First-principles data

crystal	case	functional	remark	result
reaction RuOBr4(g) + e⁻ → RuBr4⁺(g) + O⁻(g) + e⁻	-	PBE0-D3(BJ)//ωB97X-D3(BJ)	not checked against measurements	thermochemical threshold energy at 0 K 10.69 eV
an O vacancy with 2 N in place of 2 O beside it near the interface of amorphous Al2O3 on bixbyite In2O3(001)	0.0 Å into the bixbyite In2O3 from interface 1	HSE06	one site in one model; the defect moves or rebonds away from this site	net spin moment (charge state +1) 1 μB; largest Hirshfeld spin of one atom, on N (charge state +1) 0.75 μB
amorphous multicomponent oxide with In, Ga and Zn cations in a mole ratio of 1:1:4	O atom (neighbours Zn at 1.95 Å (which has 4 O), Zn at 1.97 Å (4 O), Zn at 1.99 Å (2 O), Zn at 2.01 Å (3 O); 2.48 Å from the defect) at an O vacancy holding one H (charge -1; as H on metal; the missing O was bonded to 1 In and 3 Zn; nearest metals Zn at 1.6 Å, Zn at 1.8 Å, In at 2.0 Å, Zn at 2.1 Å and Zn at 3.5 Å)	HSE06 on r2SCAN geometries	such values missed their lab check; a learned potential made the glass; it may ionize in a larger cell; metals trap two of the electrons, and in HSE06 such forms are almost never as stable as charge +1	quadrupole coupling C_Q of ¹⁷O -2.51 MHz; field-gradient asymmetry η 0.55
amorphous In-Ga oxide (In:Ga = 3:1)	In atom (neighbours O at 2.17, 2.20, 2.24, 2.26, 2.27 and 2.33 Å; nearest metal Ga at 2.94 Å; 1.98 Å from the defect) at an O vacancy (charge +2; the missing O was bonded to 4 In; nearest metals In at 2.0 Å, In at 2.2 Å, In at 2.3 Å, In at 3.0 Å and Ga at 3.2 Å)	LAK ΔSCF on r2SCAN geometries	not checked against measurements; a learned potential made the glass; without the cell's charged background, about 0.2 eV higher per unit of positive charge	core-level In 3d binding-energy shift (relative to its element's mean in the defect-free film) 0.78 eV